Calculated properties

* Ni$_6$GaSb [P4/mmm, tetragonal]: r²SCAN n(Sb 5s) per atom summed over filled states 1.6, band center ε_5s − E$_F$ of occupied Sb states -10.92 eV, n(Sb 5p) per atom summed over filled states 3.5, band center ε_5p − E$_F$ of occupied Sb states -5.49 eV
* YAcCu$_2$Ge$_2$ [P-3m1, trigonal]: r²SCAN n(Y 4d) per atom summed over filled states 2.0, band center ε_4d − E$_F$ of occupied Y states -2.80 eV, n(Ac 6d) per atom summed over filled states 2.1, band center ε_6d − E$_F$ of occupied Ac states -2.93 eV, n(Ac 5f) per atom summed over filled states 0.4, band center ε_5f − E$_F$ of occupied Ac states -3.00 eV
* CrMnCoGe [F-43m, cubic]: r²SCAN n(Cr 3d) per atom summed over filled states 5.2, band center ε_3d − E$_F$ of occupied Cr states -2.65 eV, n(Mn 3d) per atom summed over filled states 5.7, band center ε_3d − E$_F$ of occupied Mn states -2.95 eV, n(Co 3d) per atom summed over filled states 7.9, band center ε_3d − E$_F$ of occupied Co states -2.36 eV
* MnZn$_2$ [P-62m, hexagonal]: r²SCAN n(Mn 3d) per atom summed over filled states 5.7, band center ε_3d − E$_F$ of occupied Mn states -3.34 eV, n(Zn 3d) per atom summed over filled states 10, band center ε_3d − E$_F$ of occupied Zn states -7.82 eV
* C$_{21}$H$_{15}$BiO$_6$ [R3, rhombohedral]: r2SCAN+rVV10 n(H 1s) per atom summed over filled states 0.7, centroid of the occupied H 1s PDOS (E$_{VBM}$ = 0) -5.04 eV, n(C 2p) per atom summed over filled states 2.7, centroid of the occupied C 2p PDOS (E$_{VBM}$ = 0) -4.10 eV, n(Bi 6s) per atom summed over filled states 1.9, centroid of the occupied Bi 6s PDOS (E$_{VBM}$ = 0) -8.37 eV
* CuCoGaF$_6$ [P-31c, trigonal]: r2SCAN+U n(Ga 4p) per atom summed over filled states 0.5, centroid of the occupied Ga 4p PDOS (E$_{VBM}$ = 0) -8.55 eV, n(F 2p) per atom summed over filled states 5.6, centroid of the occupied F 2p PDOS (E$_{VBM}$ = 0) -7.21 eV
* Pt$_2$As [C2/m, monoclinic]: r²SCAN n(Pt 5d) per atom summed over filled states 8.9, band center ε_5d − E$_F$ of occupied Pt states -3.56 eV, n(As 4s) per atom summed over filled states 1.7, band center ε_4s − E$_F$ of occupied As states -11.96 eV, n(As 4p) per atom summed over filled states 3.3, band center ε_4p − E$_F$ of occupied As states -5.05 eV
* Sr$_2$Ag$_6$Al$_3$ [R-3c, rhombohedral]: r²SCAN n(Ag 4d) per atom summed over filled states 9.8, band center ε_4d − E$_F$ of occupied Ag states -5.24 eV, n(Al 3p) per atom summed over filled states 2.8, band center ε_3p − E$_F$ of occupied Al states -2.86 eV
* C$_9$H$_{10}$ClF$_2$NPd [P-1, triclinic]: r2SCAN+rVV10 n(N 2p) per atom summed over filled states 3.1, centroid of the occupied N 2p PDOS (E$_{VBM}$ = 0) -5.34 eV, n(H 1s) per atom summed over filled states 0.7, centroid of the occupied H 1s PDOS (E$_{VBM}$ = 0) -5.67 eV, n(Pd 4d) per atom summed over filled states 8.9, centroid of the occupied Pd 4d PDOS (E$_{VBM}$ = 0) -1.45 eV
* CuZn$_2$Ga$_6$ [R3, rhombohedral]: r²SCAN n(Cu 3d) per atom summed over filled states 9.7, band center ε_3d − E$_F$ of occupied Cu states -3.64 eV, n(Zn 3d) per atom summed over filled states 9.9, band center ε_3d − E$_F$ of occupied Zn states -7.69 eV, n(Ga 4s) per atom summed over filled states 1.3, band center ε_4s − E$_F$ of occupied Ga states -5.76 eV
* La$_2$Pt$_4$Al$_3$Ge [P-4m2, tetragonal]: r²SCAN n(Al 3p) per atom summed over filled states 2.0, band center ε_3p − E$_F$ of occupied Al states -3.30 eV, n(Ge 4s) per atom summed over filled states 1.4, band center ε_4s − E$_F$ of occupied Ge states -9.00 eV, n(Ge 4p) per atom summed over filled states 2.8, band center ε_4p − E$_F$ of occupied Ge states -3.56 eV
* ScAuAl$_2$ [Cmcm, orthorhombic]: r²SCAN n(Sc 3d) per atom summed over filled states 1.9, band center ε_3d − E$_F$ of occupied Sc states -2.20 eV, n(Au 5d) per atom summed over filled states 9.5, band center ε_5d − E$_F$ of occupied Au states -6.37 eV, n(Al 3p) per atom summed over filled states 2.5, band center ε_3p − E$_F$ of occupied Al states -3.75 eV
* TlBe$_2$PuF$_8$ [P-1, triclinic]: r2SCAN+U n(Pu 5f) per atom summed over filled states 5.2, centroid of the occupied Pu 5f PDOS (E$_{VBM}$ = 0) -0.61 eV, n(F 2p) per atom summed over filled states 5.6, centroid of the occupied F 2p PDOS (E$_{VBM}$ = 0) -5.21 eV
* La$_6$Bi$_3$Sb$_2$Te [C2/m, monoclinic]: r2SCAN+rVV10 n(La 5d) per atom summed over filled states 2.0, n(La 4f) per atom summed over filled states 0.2, band center ε_4f − E$_F$ of occupied La states -1.74 eV, n(Bi 6s) per atom summed over filled states 1.6, band center ε_6s − E$_F$ of occupied Bi states -10.65 eV, n(Bi 6p) per atom summed over filled states 3.7
* KBaIrH$_6$ [F-43m, cubic]: r²SCAN n(H 1s) per atom summed over filled states 1.3, centroid of the occupied H 1s PDOS (E$_{VBM}$ = 0) -2.12 eV
* Y$_3$Pd$_2$Ge$_4$ [C2/m, monoclinic]: r²SCAN n(Y 4d) per atom summed over filled states 2.1, band center ε_4d − E$_F$ of occupied Y states -2.54 eV, n(Pd 4d) per atom summed over filled states 9.3, band center ε_4d − E$_F$ of occupied Pd states -3.53 eV, n(Ge 4s) per atom summed over filled states 1.4, band center ε_4s − E$_F$ of occupied Ge states -8.87 eV